DFT results

According to r2SCAN on r2SCAN+rVV10 geometries, a surface W atom (bonded to O and 10 W, and to C of the adsorbate; 1.1 Å below the adsorbate-free surface's top heavy atom; one of 2 alike) beside reacted Mo(CO)6 (split into C5MoO5 (on O) and CO (on W)) on (110) surface of tungsten with a 2×1 superstructure of oxygen in threefold hollows at half-monolayer coverage (coverage 0.88 × 10¹⁴ cm⁻²) (remark: other products may be lower) has a ground-state Bader charge of W of 0.67 e, a q_Bader(W) with the core hole (hole charge included) of 0.12 e and a range of initial-state W 4f7/2 core-level shifts among like atoms (max − min) of 0.06 eV.
According to r2SCAN on r2SCAN+rVV10 geometries, a W atom (in Cl3W; bonded to 3 Cl, and to 4 Cu of the surface) of the adsorbed product of the step WCl4* → WCl3* + Cl* (earlier: WCl5 dissociates at its bond to Cl) on bare Cu(111) slab (coverage 1.14 × 10¹⁴ cm⁻²) (remark: the product may have lower forms) has a ground-state Bader charge of W of 1.44 e, a q_Bader(W) with the core hole (hole charge included) of 1.07 e, a ground-state local spin moment of W of 1.17 Bohr magnetons, a site-resolved W spin moment after core-hole creation of 1.41 Bohr magnetons and an adsorbate Bader electron gain in the core-hole state (overstates charge transfer) of 1.20.